HSE06 on r2SCAN geometries gives the intrinsic stacking fault (ISF) on (111) in cubic silicon carbide in F-43m, #216 (ε∥ = +2% (biaxial, in-plane, tension positive), repeat distance 50 Å) (remark: not checked against measurements) a calculated Eg without the fault of 2.111 eV.